{"formula": "RbSrAu10", "sg": "P6/mmm", "xc": "rev-vdW-DF2", "remark": "doubtful: it includes the strain energy of another functional's geometry", "formation energy referenced to the P6/mmm phases of RbAu5 and SrAu5 [meV/atom]": 6.910}